First-principles data

crystal & space group & system & functional & remark & result \\
\hline
clean β-Si3N4(0001) surface & - & C atom (in C2H5; bonded to 2 H and C, and to Si of the surface; one of 3 alike) of reacted AlEt3 (split into Al (on N) and 3 × C2H5 (on Si)), coverage 0.67 per nm² & PBEsol ΔSCF on r2SCAN+rVV10 geometries & not checked against measurements; the surface is metastable, as it has a lower form; other products may be lower & carbon 1s core-electron binding energy shift (ΔCEBE) from C bonded to 2 H, C and Al in an isolated Al(C₂H₅)₃ molecule 0.30 eV \\
non-crystalline In-Zn oxide of metal composition In:Zn = 1:2 & - & O atom (bonded to 2 In and 2 Zn; to 1 In and 2 Zn without the defect; 2.81 Å from the defect) at an O vacancy (charge +2; the missing O was bonded to 1 In and 3 Zn; nearest metals Zn at 2.3 Å, In at 2.4 Å, Zn at 2.8 Å, Zn at 2.9 Å and Zn at 3.0 Å) & r2SCAN & not checked against measurements; a learned potential made the glass; without the cell's charged background, about 0.2 eV higher per unit of positive charge; with the core hole its sign may differ & initial-state O 1s core-level binding energy shift relative to the O average in the defect-free film 0.52 eV; change in the atom's initial-state O 1s binding energy on introducing the defect 0.74 eV \\
amorphous In-Ga-Zn-O (In:Ga:Zn = 5:1:3) & - & O atom (bonded to 3 In and 1 Zn; 3.43 Å from the defect) at an O vacancy with one H 2.5 Å away (charge -1; as H on metal; the missing O was bonded to 3 In and 1 Zn; the metals nearest to the vacant site are In at 1.6 Å, In at 1.8 Å, Zn at 2.7 Å, In at 2.7 Å and In at 3.3 Å) & LAK on r2SCAN geometries & such values missed their lab check; a learned potential made the glass; metals trap two of the electrons, and in HSE06 such forms are almost never as stable as charge +1 & nuclear quadrupole coupling constant C_Q of ¹⁷O 2.22 MHz \\
the aqueous conversion of [Ce(C2F3O2)(H2O)8]²⁺ (tricapped trigonal prismatic, doublet, ligand bound by 1 carboxyl O) to [Ce(C2F3O2)(H2O)7]²⁺ (dodecahedral, doublet, ligand bound by 1 carboxyl O) & - & balanced by liquid water; ligand, in any protonation state: trifluoroacetate & ωB97M-V/SMD//B3LYP-D4 with no outer waters & not checked against measurements & ΔG⦵ at 25 °C -3.5 kJ mol⁻¹ \\
clean Pt(111) surface & - & N atom (in NH; bonded to H, and to 3 Pt of the surface) of the adsorbed product of the step NH2* → NH* + H* (earlier: NH2 is adsorbed alone), coverage 0.94 per nm² & r2SCAN on r2SCAN+rVV10 geometries & the program warned about the relaxation's electronic state; the product may have lower forms & initial-state Bader charge of N (no core hole) -0.90 e; Bader charge of N with the core hole (hole charge included) -1.05 e; core-hole-induced increase in the adsorbate's Bader electron count (overestimates CT) 0.97 \\
zinc-blende SZn & F-43m & potassium at an interstitial site & DD-RSH-CAM & a lower state may be missing; this method missed its lab check & (0/+) thermodynamic transition level above the valence band edge 3.63 eV; (0/+) thermodynamic transition level below the conduction band edge 0.47 eV \\
gaseous TaO2 & - & name: tantalum dioxide & PBE0-D3(BJ)//ωB97X-D3(BJ) & lacks much of the ion's spin-orbit lowering & adiabatic electron affinity Eea 2.06 eV \\
monoclinic HfO2 & P21/c & Sc on Hf's site next to interstitial H, charge -1, spin 1/2, about C1 symmetry & PBEsol on HSE06 geometries & this charge is never the stable one & total hydrogen spin population 0.15 electrons; total hafnium spin population 0.50 electrons; total oxygen spin population 0.33 electrons; total scandium spin population 0.02 electrons \\
wurtzite GaN with Zn on 8.33% of the cation sites and Hf on 8.33% of the cation sites & - & (0001) film at -2% biaxial strain, one quasi-random Ga40Zn4Hf4N48 cell, uniform polarization reversal through the layered hexagonal structure & HSE06 on r2SCAN+rVV10 geometries & not checked against measurements & energy barrier to polarisation reversal, ΔEb 555.1 meV per formula unit \\
Ge4Se3S & P-1 & Pt on Ge's site, an ordered alloy, on the 2i site with 1 S + 2 Se neighbours at a mean 2.53 Å & HSE06 & spin-orbit coupling matters here, and is left out; less sure for a partly filled d or f shell & (2-/0) thermodynamic transition level above the valence band edge 0.80 eV; (2-/0) thermodynamic transition level below the conduction band edge 0.67 eV \\
AlAs (space group F-43m) doped with 6.8×10²⁰ cm⁻³ C occupying 3.12% of the As sublattice & - & periodic array of neutral dopants, at the undoped r2SCAN lattice, no spin-orbit coupling & TASK on r2SCAN geometries & the same calculation in HSE06 missed its lab check & optical effective mass of the undoped host at the same hole concentration in the rigid-band approximation 0.554 mₑ; rigid-band unscreened plasma energy of the pristine host at equal hole density 1.30 eV \\
amorphous In-Ga-Zn-O (In:Ga:Zn = 1:3:6) & - & O atom (of a hydroxyl; neighbours Zn at 1.95 Å (which has 3 O), Zn at 2.00 Å (4 O), Zn at 2.22 Å (5 O); H at 0.976 Å; 0.98 Å from the defect) at interstitial H (charge -1; as a hydroxyl; nearest metals Zn at 2.4 Å, Ga at 2.4 Å, Zn at 2.5 Å, Zn at 2.6 Å and Ga at 2.6 Å) & r2SCAN ΔSCF & a learned potential made the glass; metals trap two of the electrons, and in HSE06 such forms are almost never as stable as charge +1; includes a lasting rearrangement of the glass; without the cell's charged background, about 0.2 eV higher per unit of positive charge & O 1s core-level binding energy shift relative to the O average in the defect-free film 0.57 eV \\
N dangling bond backed by two Al and one Ga, with the N replaced by Se, near the Si3N4/polar Al0.25Ga0.75N interfaces & - & 1.0 Å into the Al0.25Ga0.75N from interface 2, the N face, (000-1), of Al0.25Ga0.75N against Si3N4 & HISS & one site in one model; a metastable level in HSE06; the carrier is trapped on other atoms nearby; its depth differs with its charge; the same calculation in HSE06 missed its lab check & +1/0 trap level above the Al0.25Ga0.75N valence band edge 1.49 eV \\
reaction TiCp2* + H* → Ti(Cp)* + CpH* on Si-terminated TiSi(210) (axes b < c < a) & - & - & harmonic transition-state theory on rev-vdW-DF2 & this method missed its lab check on barriers; the surface itself rearranges; the path may rise further; a lower minimum lies just before the saddle; only an estimate, as no saddle converged & log10 of the forward rate constant in s⁻¹ at 200 °C, per site at unit coverages -3.4; log10 of the forward rate constant in s⁻¹ at 300 °C, per site at unit coverages -0.5; log10 of the forward rate constant in s⁻¹ at 400 °C, per site at unit coverages 1.5 \\
Hacac adsorbed on Al/Cu-terminated θ-CuAl2(101) & - & Hacac: acetylacetone (enol) & detailed balance with unit sticking on rev-vdW-DF2 & this method missed its lab check on binding energies & log10 of the desorption rate constant in s⁻¹ at 200 °C 6.2; log10 of the desorption rate constant in s⁻¹ at 300 °C 8.3; log10 of the desorption rate constant in s⁻¹ at 400 °C 9.8 \\
Ge(111) with a single hydrogen atom chemisorbed on each first-layer germanium atom & - & etch step (*Ge)GeH2(OH) + H2O(g) → *GeH + GeH2(OH)2(g) (H2O breaking the last Ge-Ge back bond), 1.25 nm² cell & HSE06-D3(BJ)//r2SCAN+rVV10 with a CCSD(T) cluster correction & r2SCAN+rVV10 missed its lab check on barriers & energy barrier from the adsorbed reactants to the transition state 1.75 eV; relative TS energy (separated reactants = 0) 1.47 eV; reverse barrier height measured from the adsorbed product state 1.35 eV \\
gaseous SnF(NH2)2 & - & name: diamidofluorotin & G0W0@ωB97X-D3(BJ)//ωB97X-D3(BJ) & not checked against measurements & BE of occupied level 1 (levels counted from the highest, degeneracies grouped) 8.6 eV; BE of occupied level 2 (levels counted from the highest, degeneracies grouped) 9.9 eV; BE of occupied level 3 (levels counted from the highest, degeneracies grouped) 10.5 eV; BE of occupied level 4 (levels counted from the highest, degeneracies grouped) 10.6 eV; BE of occupied level 5 (levels counted from the highest, degeneracies grouped) 11.4 eV; BE of occupied level 6 (levels counted from the highest, degeneracies grouped) 12.7 eV \\
AlN(10-10), with one F on each top Al and one H on each top N & - & B atom (in BCl2; bonded to 2 Cl, and to F of the surface) of reacted BCl3 (split into BCl2F (with F from the slab, with no bond to the surface) and Cl (on Al)), coverage 1.08 per nm² & PBEsol ΔSCF on r2SCAN+rVV10 geometries & not checked against measurements; other products may be lower & boron 1s core-electron binding energy shift (ΔCEBE) from B bonded to 3 Cl in gaseous BCl3 0.15 eV \\
gas-phase dissociative ionization e⁻ + RuH(hfac)(CO)2 → RuH(CO)2 + hfac⁺ (rearranged) + 2 e⁻ & - & hfac: hexafluoroacetylacetonato & r2SCAN-D4//ωB97X-D3(BJ) & not checked against measurements & reaction threshold energy from thermochemistry at 0 K 14.97 eV \\
4H-CSi & - & antisite silicon on the carbon sublattice complexed with vanadium substituting for silicon, 4H polytype, charge +3, on the C site with 4 Si at 1.88 to 1.90 Å, atom: C with 4 Si at 1.92 to 1.99 Å and 1 V at 2.08 Å, 2.1 Å from the defect & r2SCAN & - & ground-state partial charge on carbon from Bader analysis -2.58 e; shift in the QTAIM atomic charge of C from its value in the defect-free crystal 0.15 e \\
transition state in the aqueous oxidation of the Si-Sb bond of SiH2(OH)-SbH2 (a cluster model of antimony-doped silicon) by ClO⁻ & - & 3 further explicit waters, etchant at 1 mol/L, one-step oxidation; at this point: Si-O forms, Sb-O forms, Si-Sb breaks and O-Cl breaks & ωB97M-V/SMD//B3LYP-D4 & - & Si(central)–Sb(leaving) Wiberg index 0.90; IAO partial charge of the central Si 0.90 e; IAO charge on the leaving Sb 0.11 e; Wiberg bond index of the forming Si–O bond 0.26 \\
amorphous In-Ga-Zn-O (In:Ga:Zn = 10:1:1) & - & In atom (bonded to 5 O; 2.67 Å from the defect) at interstitial H (charge -1; as a hydroxyl; nearest metals In at 2.3 Å, Zn at 2.4 Å, In at 2.5 Å, In at 2.7 Å and In at 2.9 Å) & r2SCAN & not checked against measurements; a learned potential made the glass; it may ionize in a larger cell; metals trap two of the electrons, and in HSE06 such forms are almost never as stable as charge +1; includes a lasting rearrangement of the glass; without the cell's charged background, about 0.2 eV higher per unit of positive charge; with the core hole its sign may differ & initial-state In 1s core-level binding energy shift relative to the In average in the defect-free film 0.18 eV; change in the atom's initial-state In 1s binding energy on introducing the defect 0.10 eV \\
deprotonation of [Y(C6H5O2)(H2O)6]²⁺ in water to give [Y(C6H4O2)(H2O)6]⁺ and H⁺ & - & ligand, in any protonation state: catecholate & ωB97M-V/SMD//B3LYP-D4 with 12 explicit outer waters & this method missed its lab check; the method's mean absolute error on like measurements is 1.6 log units & acid ionization constant (pK_a) at 25 °C 5.3; standard free energy of reaction (ΔG°_r, 25 °C) 30.3 kJ mol⁻¹ \\
tetragonal MoSi2(110) ∥ TiN(001) coincidence interface with Si on an Mo site & - & one antisite atom per 1.06 nm², matched at 6:12 surface cells, rotated by 1.7°, TiN strained by 2.7% and -3.8% & r2SCAN & not checked against measurements; an idealized interface, with no sites tried inside the TiN & impurity segregation energy at the most favourable site with respect to a substitutional lattice site in bulk MoSi2 (negative = exothermic) -3.36 eV \\
BeCu & Pm-3m & in tension along [111], other stresses relaxed & RPBE & the same calculation in r2SCAN missed its lab check; in r2SCAN an instability sets in before the peak & ideal tensile strength σ_ideal at the first Cauchy stress maximum 23.3 GPa \\
an uncharged 180° domain wall in an NbOI2-type monolayer of NbOF2 & - & started within a pair of chains, two walls per 2 cells & PBEsol & not checked against measurements; the wall may be at a saddle, and functionals differ widely & domain wall formation energy (< 0 when stripe domains are lower in energy) -1.79 meV/Å; peak polar displacement between the walls normalised to that of the uniformly polarised layer 1.09 \\
bare Co(0001) & - & C atom (bonded to 3 H and C; one of 3 alike) of intact adsorbed tBuCOOH, coverage 1.19 per nm² & r2SCAN+rVV10 & - & interatomic distance between bonded C and H atoms 1.09 Å; length of the C–C bond 1.53 Å; z coordinate relative to the highest non-hydrogen atom of the slab without adsorbate 5.4 Å \\
CNb & Fm-3m & beryllium diffusion via vacancies, on C's site, paired with a vacancy of C & RPBE on r2SCAN geometries & the same calculation in r2SCAN missed its lab check; the ideal crystal is unstable in this method; sensitive to the numerical settings & diffusion activation energy at constant vacancy concentration 2.28 eV \\
amorphous In-Ga-Zn oxide (In:Ga:Zn = 2:1:2) & - & O atom (bonded to 2 In and 1 Zn; 2.79 Å from the defect) at an O vacancy with one H 2.1 Å away (charge -1; as H on metal; the missing O was bonded to 3 In and 1 Zn; the metals nearest to the vacant site are Zn at 1.7 Å, In at 1.7 Å, In at 2.1 Å, In at 2.6 Å and Zn at 3.6 Å) & HSE06 on r2SCAN geometries & such values missed their lab check; a learned potential made the glass; it may ionize in a larger cell; metals trap two of the electrons, and in HSE06 such forms are almost never as stable as charge +1 & nuclear quadrupole coupling constant C_Q of ¹⁷O 3.07 MHz \\
As vacancy with added O near the Al2O3/As-terminated GaAs(001) interface & - & 0.7 Å into the GaAs from interface 1, the upper As-terminated (001) face of GaAs against Al2O3 & TASK & one site in one model; the same calculation in HSE06 missed its lab check & +1/-1 trap level above the GaAs valence band edge 0.38 eV \\
TiO2(101) (anatase, initially bare) after HCl adsorption to a surface coverage of 7.8 per square nanometer & - & 1.16 nm² cell & r2SCAN+rVV10 & a rebuilt layer, which a real surface needn't reach; from a provisional projection & mean H-O ICOHP for added hydrogen bonded to 1 O -9.05 eV; mean ICOBI per H–O bond, added H with 1 O neighbours 0.73 \\
B1-phase Al0.75Sc0.25N with Ca occupying 8.33% and Zr occupying 8.33% of cation sites & - & stress-free, one quasi-random Al28Sc12Zr4Ca4N48 cell & LDA & the same calculation in r2SCAN+rVV10 missed its lab check & ΔE vs. wurtzite (B4) 11.1 meV per formula unit \\